Ba2RuSnO6 [No. 225]
functional: r²SCAN+rVV10
remark: doubtful
density of states within about 0.4 eV of the Fermi level: 0.343 states/eV per atom
spin polarisation near the Fermi level: -83.84 %

MoReS3Te [No. 156], chlorine-for-sulfur substitution (site 3 of 3), dopant: Cl, 8.33%
functional: r²SCAN+rVV10
density of states within about 0.4 eV of the Fermi level: 0.432 states/eV per atom

ThCr2Si2-type BaCo2As2(1 0 1) slab [No. 139], 3.8 Å slab
functional: DFT (LDA)
net magnetic moment: 0.35 μB/atom

Ta2VN3 [No. 143], neutral vanadium monovacancy (6-fold site), 36-atom supercell
functional: DFT (PBE)
density of states within about 0.4 eV of the Fermi level: 0.235 states/eV per atom

BiSbSTe2 [R3m], Cl substituting for S, 1 in 7
functional: MACE-MPA-0 (machine-learned potential)
remark: doubtful: it includes the strain energy of another functional's geometry
substitution energy: -0.55 eV

SnSiO4 [Pc]
functional: DFT (PBEsol)
formation energy: -2.11 eV/atom

monoclinic hafnium oxide(0 0 1) slab [No. 14], 10.4 Å slab
functional: DFT (PBEsol)
remark: doubtful: the cells may differ in a second way, such as a distortion that only some of them made, so their differences needn't come from the stated change
electron affinity: 3.31 eV
experimental value: HfO2 (phase not stated): electron affinity = 2.7 eV

Al2PAs [No. 160], germanium-for-phosphorus substitution, in-plane biaxial strain of +1.2%, (0001) orientation (pseudocubic {111}), 1-in-7 substitution
functional: hybrid DFT (HSE06)
remark: doubtful
net spin moment of the cell: 1 μB

WSSe, neutral S-on-Se antisite in a sheet, 36-atom cell
functional: DFT (r2SCAN)
remark: doubtful
ionization energy: 5.33 eV

Mg3ZnO4 [No. 221]
functional: MACE-MPA-0 (machine-learned potential)
energy of mixing from MgO and ZnO in the Fm-3m structure: -6.925 meV/atom

CoCu [No. 10]
functional: MEAM (force field)
bulk modulus: 178 GPa

ZnH2O2, free-standing 2D crystal
functional: DFT (LDA)
electron affinity: 1.88 eV

In2SeS [Pm], sheet, 2 layers
functional: r²SCAN+D3(BJ)
cleavage energy: 0.26 J/m2

Zn3SeTe2(11-20) slab [No. 156], 8.4 Å slab
functional: PET-MAD-S 1.6 (machine-learned potential)
surface energy: 0.34 J/m2

TaV4Mo [No. 216], neutral vanadium-on-tantalum antisite defect, 24-atom supercell
functional: DFT (r2SCAN)
density of states within about 0.4 eV of the Fermi level: 0.590 states/eV per atom

Al4Se3S [P3m1]
functional: PBE+D3(BJ)
lattice constant a: 3.687 Å
lattice constant c: 16.18 Å

AlCu [No. 123], neutral hydrogen in an interstitial position, 32-atom supercell
functional: DFT (PBEsol)
density of states within about 0.4 eV of the Fermi level: 0.299 states/eV per atom

CaAg [Cmcm], (100) surface, 6.2 Å film
functional: PET-OMat-S (machine-learned potential)
surface energy: 0.59 J/m2

Co2ZrSi2 [No. 139]
functional: DFT (PBEsol)
volume: 13.1 Å³/atom

MoSSe [P63mc], sheet, 3 layers
functional: PET-OMAD-S+D3(BJ) (machine-learned potential)
cleavage energy: 0.95 J/m2

Mo2Re(0 0 1) slab [No. 69], 13.2 Å slab
functional: DFT (PBEsol)
surface energy: 3.25 J/m2

PtNiSn2 [No. 58]
functional: SevenNet-l3i5 (machine-learned potential)
remark: without LO-TO splitting
highest zone-center phonon frequency: 224 cm-1

In2AlGa5N2As6 [No. 8]
functional: DFT (PBE)
energy of mixing from InGa3NAs3 and InAl3NAs3 in the Pmm2 structure: -7.521 meV/atom

r-boron nitride, free-standing 2D crystal, 4 monolayers
functional: DFT (LDA)
cleavage energy: 0.16 J/m2